Computed values

Crystal; Space group; Functional; Result
C5H2N2O6U; C2/c; r2SCAN+rVV10; "E_exf 13.2 meV/Å^2; energy of exfoliation 38 meV/atom; monolayer ionization energy 7.57 eV"
NiFe2Br6Cl2; P-3; r2SCAN+U+rVV10; "E_exf 11.8 meV/Å^2; energy of exfoliation 39 meV/atom; monolayer ionization energy 7.90 eV; monolayer electron affinity χ 5.95 eV"
PtTe2Se2; C2/m; r2SCAN+rVV10; "E_exf 21.7 meV/Å^2; energy of exfoliation 90 meV/atom; single-layer electronic density of states at the Fermi energy 0.19 per eV per atom; energy overlap between the valence and conduction bands of a single layer 0.48 eV; work function of the layer 4.74 eV"
manganese dichloride; R-3m; r2SCAN+U+rVV10; "E_exf 12.4 meV/Å^2; energy of exfoliation 49 meV/atom; monolayer ionization energy 7.32 eV; monolayer electron affinity χ 3.39 eV"
Ba8Rh2O; C2/m; r2SCAN+rVV10; "E_exf 35.8 meV/Å^2; energy of exfoliation 212 meV/atom; exfoliation energy for a more favorable stacking order 36.4 meV/Å^2; single-layer electronic density of states at the Fermi energy 0.55 per eV per atom; work function of the layer 2.55 eV"
Re2O5(SO4)2; Pbcm; r2SCAN+rVV10; "E_exf 19.9 meV/Å^2; energy of exfoliation 35 meV/atom; monolayer ionization energy 8.81 eV; monolayer electron affinity χ 6.18 eV"
zirconium titanium selenide Zr3TiSe8; R-3m; r2SCAN+rVV10; "E_exf 17.1 meV/Å^2; energy of exfoliation 69 meV/atom; exfoliation energy for a more favorable stacking order 19.7 meV/Å^2; monolayer ionization energy 5.82 eV; monolayer electron affinity χ 5.40 eV"
FeInO2Cl2; Pmm2; r2SCAN+U+rVV10; "E_exf 14.5 meV/Å^2; energy of exfoliation 32 meV/atom; ΔV_vac across the monolayer 0.60 eV; layer thickness d (between outermost atomic centres) 5.45 Å"
CuMnP2S6; C2; r2SCAN+rVV10; "E_exf 16.8 meV/Å^2; energy of exfoliation 51 meV/atom; monolayer ionization energy 5.97 eV; monolayer electron affinity χ 5.66 eV"
palladium vanadium telluride PdV2Te6; C2/m; r2SCAN+rVV10; "E_exf 24.5 meV/Å^2; energy of exfoliation 105 meV/atom; E_exf (unrelaxed layer) 30.3 meV/Å^2; single-layer electronic density of states at the Fermi energy 0.42 per eV per atom; work function of the layer 5.05 eV"
SnF4; Ccce; r2SCAN+rVV10; "E_exf 15.4 meV/Å^2; energy of exfoliation 36 meV/atom; exfoliation energy for a more favorable stacking order 18.4 meV/Å^2; monolayer ionization energy 10.49 eV"
IrBrCl2; C2/m; r2SCAN+rVV10; "E_exf 14.9 meV/Å^2; energy of exfoliation 61 meV/atom; monolayer ionization energy 6.25 eV"
Ba-Sr-Zn-Al compound BaSrZnAl; R3m; r2SCAN+rVV10; "E_exf 35.7 meV/Å^2; energy of exfoliation 158 meV/atom; single-layer electronic density of states at the Fermi energy 0.67 per eV per atom; ΔV_vac across the monolayer 0.03 eV; monolayer total magnetic moment 0.65 μB per formula unit"
Ba-Pd-Ga compound Ba6Pd2Ga; Fmmm; r2SCAN+rVV10; "E_exf 44.4 meV/Å^2; energy of exfoliation 233 meV/atom; single-layer electronic density of states at the Fermi energy 0.60 per eV per atom; work function of the layer 2.89 eV; monolayer total magnetic moment 2.03 μB per formula unit"
Ba-Zn compound Ba2Zn; I4/mmm; r2SCAN+rVV10; "E_exf 40.7 meV/Å^2; energy of exfoliation 229 meV/atom; single-layer electronic density of states at the Fermi energy 0.94 per eV per atom; work function of the layer 2.90 eV; layer thickness d (between outermost atomic centres) 3.77 Å"
SnGe2As3; C2/m; r2SCAN+rVV10; "E_exf 19.3 meV/Å^2; energy of exfoliation 70 meV/atom; monolayer ionization energy 5.41 eV"
LaTe3; Cmcm; r2SCAN+rVV10; "E_exf 22.0 meV/Å^2; energy of exfoliation 53 meV/atom; single-layer electronic density of states at the Fermi energy 0.20 per eV per atom; work function of the layer 5.22 eV; layer thickness d (between outermost atomic centres) 9.54 Å"
BiHfSe; P3m1; r2SCAN+rVV10; "E_exf 24.0 meV/Å^2; energy of exfoliation 91 meV/atom; single-layer electronic density of states at the Fermi energy 0.49 per eV per atom; ΔV_vac across the monolayer 0.31 eV; layer thickness d (between outermost atomic centres) 3.83 Å"
TiGe2F8; C2/m; r2SCAN+U+rVV10; "E_exf 14.3 meV/Å^2; energy of exfoliation 42 meV/atom; monolayer ionization energy 7.37 eV; monolayer electron affinity χ 4.21 eV"
C2H6Ag2N12; C2/c; r2SCAN+rVV10; "E_exf 26.0 meV/Å^2; energy of exfoliation 29 meV/atom; monolayer ionization energy 4.76 eV; monolayer electron affinity χ 3.75 eV"
BeSb2F12; P1; r2SCAN+rVV10; "E_exf 16.6 meV/Å^2; energy of exfoliation 26 meV/atom; ΔV_vac across the monolayer 0.16 eV"
ZnSnGe2Cl8; P-1; r2SCAN+rVV10; "E_exf 15.3 meV/Å^2; energy of exfoliation 58 meV/atom; monolayer ionization energy 6.47 eV; monolayer electron affinity χ 3.05 eV"
Na2Mg(SO3)2·2H2O; P-1; r2SCAN+rVV10; "E_exf 32.8 meV/Å^2; energy of exfoliation 55 meV/atom; monolayer ionization energy 5.80 eV; monolayer electron affinity χ 0.74 eV"
sodium yttrium bromide NaYBr4; P2/m; r2SCAN+rVV10; "E_exf 10.3 meV/Å^2; energy of exfoliation 52 meV/atom; monolayer ionization energy 7.64 eV; monolayer electron affinity χ 3.79 eV"